am-InGaZnO4, Zn atom (neighbours O at 1.91, 1.97, 2.04 and 2.12 Å; nearest metal Ga at 3.00 Å; 7.98 Å from the defect) at an O vacancy holding one H (charge 0; as H on metal; the missing O was bonded to 3 In and 1 Zn; nearest metals In at 2.1 Å, Zn at 2.3 Å, In at 2.5 Å, In at 2.8 Å and Ga at 3.0 Å)
functional: r²SCAN
remark: a learned potential made the glass; this form is never the stable one in HSE06
net s spin on the atom (in its PAW sphere): 0.005 electrons
net p spin on the atom (in its PAW sphere): 0.005 electrons
net d spin on the atom (in its PAW sphere): 0.002 electrons